Ag₃InGa₂Se₆ [C2/m] was studied in PET-OMAD-S (machine-learned potential), where its volume equals 20 Å³/atom.
Within PET-OMAD-S (machine-learned potential), MgLaCuGa2 [I-4m2] is found to have a volume of 20 Å³/atom.
Within DFT-PBEsol, CaIn₃Bi₂ [C2/c] is found to have a volume of 28 Å³/atom.
RbCdInI₅Br [P1] was studied in MACE-MPA-0+D3(BJ) (machine-learned potential) (remark: doubtful: it relaxed to a cell whose proportions differ from the given one's by over 8%), where its volume equals 40 Å³/atom.
CuAlSTe [Ama2] was studied in DFT (r2SCAN), where its volume equals 23 Å³/atom.
Within DFT-PBEsol, CsNa₂Bi [P3̄m1] is found to have a volume of 38 Å³/atom.
Within DFT-PBEsol, MgPbTeSe [P1̄] is found to have a volume of 27 Å³/atom.
LuBiO3 [R3c] was studied in PET-MAD-S 1.6+D3(BJ) (machine-learned potential), where its volume equals 15 Å³/atom.